HSE predicts that interstitial Ar in HfO4Zr (space group P21) (alloy with ordered site occupancies) (remark: this charge state isn't settled) has a nearest-neighbour Ar–Hf distance, charge state +4 of 2.46 angstrom, a nearest-neighbour Ar–O distance, charge state 0 of 2.41 angstrom, a nearest-neighbour Ar–O distance, charge state -2 of 2.40 angstrom and a nearest-neighbour Ar–O distance, charge state -4 of 2.41 angstrom.